Within DFT-PBEsol, AlGa4InAs6 (P3m1, #156) (remark: doubtful) is found to have a lattice thermal conductivity along the c axis at 300 K of 10.79 W/(m K). Within WC, SnRhZrLi (F-43m, #216) (-1.5% (001) biaxial strain) is found to have a calculated band gap of 1.30 eV. Within DFT-HSE06, Pd5Rh (P4/mmm, #123) (-3% biaxial (100) strain at constant perpendicular cell length) is found to have a density of states within about 0.2 eV of the Fermi level of 1.018 states/eV per atom, an energy relative to the unstrained cell of 38.60 meV/atom and a mean in-plane stress, positive in tension of -15.17 GPa. Within DFT-r2SCAN, t-hafnia (-3.6% biaxial (001) strain at constant perpendicular cell length) is found to have an energy relative to the unstrained cell of 64.76 meV/atom and a mean in-plane stress, positive in tension of -27.86 GPa.